LaTiIr$_{2}$Ga (I$\bar{4}$m2) by DFT-r2SCAN => nearest neighbours (Ir–Ga) 2.57 Å, nearest neighbours (Ti–Ir) 2.57 Å, nearest neighbours (La–Ir) 3.18 Å
CeMgI$_{6}$ (P$\bar{3}$1m) by r²SCAN+rVV10 shifted to the HSE06 gap => refractive index at long wavelengths 2.24, electronic permittivity 5.01, refractive index at 589 nm 2.57, birefringence at long wavelengths 0.109, birefringence at 589 nm 0.278, onset of direct absorption at 1 per μm 1.79 eV
Rb$_{3}$VBr$_{7}$ (Cm) by r²SCAN+U+rVV10 => net magnetic moment 0.1 μB/atom
SrZnF$_{4}$ (I4/mcm) by DFT-r2SCAN => hole mass (in the ab plane) 10 m_e, hole mass (along c) 2.0 m_e
SO$_{3}$ (Ama2) by r²SCAN+rVV10 => mean electron effective mass 0.80 m_e
Rb$_{2}$AgRuBr$_{6}$ (C2/m) by r²SCAN+rVV10 => mean Bader charge (Rb) 0.86 e, mean Bader charge (Ag) 0.51 e, mean Bader charge (Ru) 0.93 e, mean Bader charge (Br) -0.53 e
Fe$_{3}$Cr$_{2}$Sb(PO$_{4}$)$_{6}$ (P1) by r²SCAN+U shifted to the HSE06 gap => refractive index at 589 nm (at 50° from b) 1.44, refractive index at 589 nm (at 31° from c) 1.71, refractive index at 589 nm (at 55° from b) 1.76
RbCrI$_{3}$ (C2/c) by r²SCAN+U+rVV10 => elastic constant (C44) 0.5 GPa, elastic constant (C55) 7.0 GPa, elastic constant (C66) 8.1 GPa, elastic constant (C15) -3.3 GPa, elastic constant (C25) 0.4 GPa, elastic constant (C35) 3.6 GPa
Nd$_{3}$TiSb$_{5}$ (P6$_{3}$/mcm) by r²SCAN+rVV10 => mean Bader basin volume (Nd) 20.8 Å³, mean Bader basin volume (Ti) 12.1 Å³, mean Bader basin volume (Sb) 32.8 Å³
LiBaAgGeS$_{4}$ (I$\bar{4}$) by DFT-r2SCAN => distance to the next valence band 1.05 eV
HoCo6Ge6 (P6/mmm) by DFT-r2SCAN => electrons per atom (filled shells, Ge 4p) 2.9, band centre from the Fermi level (filled shells, Ge 4p) -4.19 eV
La$_{5}$Ti$_{2}$O$_{12}$ (C2/m) by DFT-r2SCAN (remark: metallic, and in good metals electrons carry most of the heat) => bulk over shear modulus 2.67, longitudinal sound speed 6.01 km/s, transverse sound speed 3.00 km/s, mean sound speed 3.37 km/s, Debye temperature 405 K, minimum lattice thermal conductivity 1.1 W/(m K)
Sr$_{16}$Cu$_{8}$O$_{23}$ (P$\bar{1}$) by DFT-HSE06 => sizes of the largest moments within atomic spheres (Cu) 0.64 μB
C$_{20}$H$_{12}$F$_{6}$O$_{4}$ (P$\bar{1}$) by r²SCAN+rVV10 => distance to the next valence band 0.01 eV
Gd$_{2}$VO$_{4}$(PO$_{4}$) (I$\bar{4}$m2), recoil-free γ-ray resonance absorption by gadolinium-155 by DFT-r2SCAN => mean isomer shift against a source in SmPd3 0.60 mm/s
SrIrAl9 (P63/mmc) by DFT-r2SCAN => interband ε2 (3 eV) 20, interband ε2 (5 eV) 5.4
Sb$_{3}$Te$_{2}$S (P$\bar{3}$m1) by r²SCAN+rVV10 => states at the Fermi level per eV per atom of its element (Sb 5s) 0.001, states at the Fermi level per eV per atom of its element (Sb 5p) 0.004, states at the Fermi level per eV per atom of its element (Te 5s) 0.001, states at the Fermi level per eV per atom of its element (Te 5p) 0.002, states at the Fermi level per eV per atom of its element (S 3p) 0.00
Y$_{3}$RuPt$_{2}$ (P4/mmm) by DFT-r2SCAN => permittivity at 633 nm (ε1) -6.8, permittivity at 633 nm (ε2) 14
Fe$_{2}$CoNi$_{8}$ (C2/m) by DFT-r2SCAN => elastic constant (C44) 146 GPa, elastic constant (C55) 72.9 GPa, elastic constant (C66) 151 GPa, elastic constant (C15) -29.3 GPa, elastic constant (C25) 8.7 GPa, elastic constant (C35) 21.9 GPa
K6Co2O5 (P42/mnm) by r²SCAN+U => mean electron effective mass 0.63 m_e
RuSb$_{2}$O$_{6}$ (P4$_{2}$/mnm) by DFT-r2SCAN => formation energy -1.3 eV/atom
SrSn (Pnma) by DFT-r2SCAN => field gradient Vzz (Sr) 3.05 ×10²¹ V/m², field gradient's asymmetry (Sr) 0.30, quadrupole coupling size (Sr) 22.5 MHz, highest NQR line (Sr) 3.72 MHz, field gradient Vzz (Sn) -19.0 ×10²¹ V/m², field gradient's asymmetry (Sn) 0.49
NaTl$_{3}$Ce$_{2}$Se$_{6}$ (C2/m) by r²SCAN+rVV10 => mean Bader charge (Na) 0.86 e, mean Bader charge (Tl) 0.56 e, mean Bader charge (Ce) 1.83 e, mean Bader charge (Se) -1.03 e
FrHTe (Amm2) by r²SCAN+rVV10 => energy above hull 13 meV/atom, density 5.34 g/cm³, formation energy with spin-orbit coupling -0.676 eV/atom